DFT results

TaCoGe (P4/nmm), +1.5% uniaxial strain along [001], other dimensions held by SevenNet-l3i5 (machine-learned potential) => strain energy Es 3.098 meV/atom, σ_uniaxial (tensile > 0) 4.556 GPa
Zr2Zn3Al (Pmm2) by GGA-PBEsol => calculated band gap 0.00 eV
W3MoC4 (Cmm2) by PET-MAD-S 1.6 (machine-learned potential) (remark: without LO-TO splitting) => maximum zone-center phonon frequency (no LO-TO splitting) 629 1/cm
Cu₄HfRu (F-43m) by SOGGA11 => enthalpy of formation -0.06 eV/atom
CoIrNbRu (Pmmm), (001) plane strained biaxially by +1.6% by GGA-PBEsol (remark: without LO-TO splitting) => maximum zone-center phonon frequency (no LO-TO splitting) 202 1/cm
ordered ZnS₀.₅Te₀.₅ (I-42d) by r²SCAN => V/N 23.7 Å³/atom
Zn2GeO4 (I-42m), on the lattice of Zn2SiO4 by r²SCAN0 => calculated smallest direct gap 5.188 eV [experiment: unstrained Zn2GeO4 (R-3): band gap = 4.68 eV]
Zr3SeS5 (R3), -0.5% biaxial strain in the (0001) plane by DFT-LDA => strain energy Es 0.574 meV/atom, avg. in-plane stress (+ = tension) -0.866 GPa